DFT results

According to PBEsol, Pd₄CoCu₃O₈ in R-3m has a DOS within ~0.4 eV of EF of 0.727 states/eV per atom, a spin polarization P close to the Fermi level of -3.29 % and a maximum local spin moment of 0.191 Bohr magnetons.